DFT results

We ran r2SCAN+rVV10 on H-terminated 4H-SiC(0001) (one H per top Si) with 3.1 H per nm² replaced by Cl (cell area 0.98 nm²) (remark: on the hexagonally stacked one of this polytype's two terraces) and found that its mean Bader charge before the modification (surface Si bonded to 1 Cl of the added atoms) is 2.87 e, its mean Bader charge after the modification (surface Si bonded to 1 Cl of the added atoms) is 2.93 e, its mean length of the intact back bonds to C before the modification (surface Si bonded to 1 Cl of the added atoms) is 1.879 Å and its mean length of the intact back bonds to C after the modification (surface Si bonded to 1 Cl of the added atoms) is 1.869 Å. When the transfer of the cyclo[C(CH<sub>2</sub>)CHCHCHCH] ligand from Ir(cyclo[C(CH<sub>2</sub>)CHCHCHCH])(chd)* to the Ir(100) surface, leaving Ir(chd)* (chd: 1,3-cyclohexadiene) is calculated with optB88-vdW//rev-vdW-DF2 (remark: the same calculation in rev-vdW-DF2 missed its lab check; an adsorbate's ring lies on the surface, and has nearly left its metal; the barrier may be far too high, as the path may not begin at the reactant's lowest pose), the activation barrier from the adsorbed reactant is 1.22 eV.